DFT results

Formula & Space group & Case & Functional & Surface energy per unit area [J/m²] \\
\hline
Sc3Ni2 & P4/mbm & (201) surface, no spin & r²SCAN & 1.3 \\
CaBi4O8 & P-1 & (10-1) surface & r²SCAN & 0.0 \\
monoclinic BaBi$_{3}$ (100) & C2/m & - & r²SCAN & 0.4 \\
monoclinic CdO$_6$Sr$_2$W(10-2) surface & - & - & r²SCAN & 1.1 \\
rhombohedral GaAlAsP (01-18) & R3m & - & r²SCAN & 0.9 \\
monoclinic Mn$_{2}$Ga$_{2}$Ge (110) & C2/m & - & r²SCAN & 1.0 \\
La3IrGe2 & Pnma & (101) surface & r²SCAN & 0.7 \\
orthorhombic Sr$_{3}$Ni$_{4}$Cu$_{2}$P$_{6}$ (011) & Immm & treated as non-magnetic & r²SCAN & 0.7 \\
alpha-Zr$_{5}$Si$_{4}$ (302) & - & - & r²SCAN & 2.0 \\
tetragonal In$_{2}$TeS$_{2}$ (110) & I4$_{1}$md & - & r²SCAN & 0.4 \\
InVO4 & Cmcm & (010) surface & r2SCAN+rVV10 & 1.0 \\
monoclinic CaGa$_{2}$S$_{4}$ (010) & P2$_{1}$/c & - & r²SCAN & 0.6 \\
orthorhombic Nb$_{3}$Mo$_{2}$Ru (021) & Cmmm & - & r²SCAN & 3.0 \\
orthorhombic SrLaInO$_{4}$ (100) & Pca2$_{1}$ & - & r²SCAN & 0.9 \\
hexagonal ThFe$_{5}$ (11-20) & P6/mmm & - & r²SCAN & 2.0 \\
hexagonal HfZr (0001) & P-6m2 & - & r²SCAN & 1.9 \\
Ti2TaGe2 & P4/mbm & (221) surface & r²SCAN & 2.0 \\
tetragonal Hf$_{2}$ZrGe$_{2}$ (310) & P4/mbm & - & r²SCAN & 2.0 \\
monoclinic MnGa$_{15}$Bi$_{8}$P$_{8}$ (201) & C2 & - & r2SCAN+rVV10 & 0.7 \\
monoclinic CaZn$_{31}$O$_{16}$Se$_{16}$ (210) & C2 & - & r²SCAN & 0.6 \\
cubic BaS (211) & Pm-3m & - & r2SCAN+rVV10 & 0.6 \\
orthorhombic MnAm$_{2}$N$_{3}$ (110) & Immm & - & r²SCAN & 1.4 \\
PrPdCd & P-62m & (11-21) surface, another cut & r²SCAN & 1.1 \\
rhombohedral Ba$_{3}$SeO$_{6}$ (21-31) & R-3 & - & r²SCAN & 0.7 \\
GaTi8Nb8Sb7O48 & P1 & (010) surface & r²SCAN & 1.0 \\
Ti3ON & R3c & (10-14) surface & LDA & 2.5 \\
cubic Ti$_{3}$NbO (310) & Pm-3m & - & r²SCAN & 2.2 \\
monoclinic Fe$_{4}$Rh$_{3}$ (310) & C2/m & - & r²SCAN & 2.4 \\
Li4LaP2 & R-3m & (10-11) surface & r²SCAN & 0.7 \\
WC-type RuB (10-10) & - & - & r2SCAN+rVV10 & 3.1 \\
Ni5Si2 & P4/mmm & (211) surface, no spin & r²SCAN & 2.3 \\
ThB2C & R-3m & (01-15) surface & r²SCAN & 2.0 \\